Calculated properties

transition-state theory on rev-vdW-DF2//r2SCAN+rVV10 run on SiOCH, modeled as methylated amorphous SiO2 with 2.8 Si-CH3 and 1.4 OH per nm², reaction [CHO2]* + Ru(tmm)(CO)3 → [CHO2]Ru(tmm)(CO)2* + CO (Ru(tmm)(CO)3 = tricarbonyl(trimethylenemethane)ruthenium) at a full inhibitor layer of HCOOH (bound by HCOOH + OH* → CHO2* + H2O; 1.4 per nm²), 1.45 nm² surface unit cell, gas-phase pressure of 10 Pa (remark: not checked against measurements; an unconfirmed saddle; one patch of a glass that a learned potential made; the slab may have a lower form; with estimated vibrations) finished: log10 of the net rate per site in s⁻¹ at 150 °C, ignoring competing reactions = -19.0, log10 of the net rate per site in s⁻¹ at 250 °C, ignoring competing reactions = -15.5, log10 of the net rate per site in s⁻¹ at 350 °C, ignoring competing reactions = -13.0